DFT results

According to ωB97M-V//r2SCAN+rVV10, the reaction Mg* + F* + H2O(g) → Mg(OH)* + HF(g) at a top Mg atom (originally bonded to 5 F) on MgF2(110) slab (in-plane supercell area: 1.58 nm2) (remark: not checked against measurements) has a ligand-uptake reaction energy of 0.54 eV.
According to rev-vdW-DF2, TaH(NH3)Cp2 adsorbed on N-terminated ε-TaN(10-11) (remark: an adsorbate's ring lies on the surface, and has nearly left its metal) has a largest Ta-H bond length inside the adsorbate of 2.02 angstrom, an adsorbate C–H bond length of 1.15 angstrom and an adsorbate Ta–N bond length of 2.31 angstrom.
According to RPBE on r2SCAN geometries, Cu solute in Ni3 Si1 (space group Pm-3m, #221) (rich limits from the elemental reference phases or the onset of spontaneous vacancy formation, neglecting secondary compound phases) (remark: not checked against measurements) has an equilibrium interstitial diffusion activation energy Q in the Ni-rich limit, measured from its lowest-energy site of 3.46 eV and an equilibrium interstitial diffusion activation energy Q in the Si-rich limit, measured from its lowest-energy site of 4.02 eV.
According to HSE06 hybrid DFT, Cr incorporated on the B sublattice in cubic BN (charge -2, spin 5/2, about Td symmetry, nucleus: N with 4 B at 1.56 to 1.57 Å, 4.69 Å from the atom with the most spin, mean of 4 alike) has a ¹⁴N isotropic hyperfine coupling constant of 0.65 MHz, a nitrogen-14 anisotropic hyperfine parameter (A∥ − a)/2 of 0.04 MHz, a quadrupolar coupling constant C_Q for nitrogen-14 of 0.06 MHz, a spin density integrated over the atom's Voronoi cell of 0.001 electrons and an atomic s spin population ρ_s (PAW sphere) of 0.001 electrons.
At the r2SCAN meta-GGA level, Li interstitial migration in C1 Mo1 (space group P-6m2, #187) shows a Q_Bader(Li), lowest-energy state of 0.75 e, a local magnetic moment on Li in the most stable configuration of 0 μ_B, a defect relaxation volume in the ground state of 6.1 Å³, a shortest Li-C distance in the lowest-energy state of 1.77 angstrom and a shortest Li-Mo distance in the lowest-energy state of 2.25 angstrom.
According to transition-state theory on HSE06-D3(BJ)//r2SCAN+rVV10, the reaction PH3(g) + Cl* → PH2* + HCl(g) (exchange with a surface group; the molecule's H atom bonds to the surface group's Cl atom, and the rest of the molecule stays on the surface) at a surface Ga atom on otherwise clean GaAs(001) with the c(4×4)α reconstruction (with H on a neighbouring As, dimer in the middle of its block, 1.28 nm² surface cell) (remark: not checked against measurements; the barrier may be largely the molecule's release from another site) has a log10 of the reaction rate per free site in s⁻¹ from the gas at 1 Torr and 400 °C of -2.5, a log10 of the reaction rate per free site in s⁻¹ from the gas at 1 Torr and 550 °C of -1.3, a log10 of the reaction rate per free site in s⁻¹ from the gas at 1 Torr and 700 °C of -0.5, a log10 k (s⁻¹) for barrier crossing from the adsorbed state, 400 °C of 1.0, a log10 k (s⁻¹) for barrier crossing from the adsorbed state, 550 °C of 3.3 and a log10 k (s⁻¹) for barrier crossing from the adsorbed state, 700 °C of 4.8.
According to r2SCAN+rVV10//rev-vdW-DF2, the reaction SiHI2* → SiI2* + H* on Ru/Si-terminated CsCl-type RuSi(110) precovered with 14.4 F per nm² (periodic surface cell of 0.97 square nanometres) (remark: the same calculation in rev-vdW-DF2 missed its lab check on clean surfaces' barriers; the layer has a lower arrangement that the search missed; the surface itself rearranges; the layer rearranges into a lower form than its reference; the search may have missed a lower arrangement of the layer; may include a further rebuilding of the surface; the layer is metastable; only an estimate, as no saddle converged) has an E_TS(covered) − E_TS(clean), both relative to the gas phase of 1.67 eV.
According to r2SCAN meta-GGA, C1 Si1 (space group F-43m, #216) (under uniaxial strain perpendicular to (100), in-plane lattice parameters fixed) (remark: past the first instability in r2SCAN) has a separation of the silicon–carbon neighbours most extended by the load at 33% applied tensile strain of 2.114 angstrom, a separation of the silicon–carbon neighbours most extended by the load at 36% applied tensile strain of 2.136 angstrom, a separation of the silicon–carbon neighbours most extended by the load at 39% applied tensile strain of 2.159 angstrom and a separation of the silicon–carbon neighbours most extended by the load at 42% applied tensile strain of 2.182 angstrom.
According to r2SCAN with HSE06 band edges, Fe incorporated on the Mg sublattice in Mg1 Se4 Zn3 (space group P-43m, #215) (ordered phase of the alloy, optimal growth conditions for incorporation, chemical potentials of -0.28 eV (Fe) and -2.39 eV (Mg) relative to their elemental references) (remark: not checked against measurements) has a charge-state +1 formation energy (E_F at the VB maximum) of -0.74 eV, a charge-state 0 formation energy (E_F at the VB maximum) of 0.25 eV, a charge-state -1 formation energy (E_F at the VB maximum) of 2.84 eV and a formation energy with the Fermi level at midgap of 0.25 eV.
According to HISS, near-interface Zn_Si in an a-SiO2/a-InGaZnO4 stack (5.7 Å deep in the a-SiO2 layer measured from interface 2, bonded to 4 O) (remark: one site in one model; includes a wider rearrangement of the stack; involves a charge at which the stack's own anions bond to each other; the same calculation in HSE06 missed its lab check) has an effective correlation energy U for defect charge q = -1 of -0.28 eV.
At the r2SCAN+rVV10 level, the etch step CH3Cl(g) → CH3 (on 1 Ru) + Cl (on 1 Ru) (CH3Cl breaking its C-Cl bond) on bare RuO2(110) (1.18 nm² cell) (remark: not checked against measurements; r2SCAN+rVV10's magnetism here may be an artefact) shows a reaction barrier with respect to the adsorbed reactant of 1.34 eV, an E_TS relative to the separated reactants of 0.22 eV and an activation barrier in the reverse direction of 1.23 eV.
At the r2SCAN meta-GGA level, an O atom (bonded to 1 In and 2 Ga; 3.98 Å from the defect) at interstitial H (charge +1; as a hydroxyl; nearest metals In at 2.4 Å, Ga at 2.4 Å, Ga at 2.5 Å, In at 2.6 Å and In at 3.8 Å) in non-crystalline In-Ga oxide of metal composition In:Ga = 1:1 (remark: not checked against measurements; a learned potential made the glass; without the cell's charged background, about 0.2 eV higher per unit of positive charge; with the core hole its sign may differ) shows an O 1s XPS binding energy shift (initial-state approximation) referenced to the mean of all O sites in the defect-free film of 0.20 eV and an initial-state O 1s core-level binding energy shift relative to the same atom in the defect-free structure of 0.10 eV.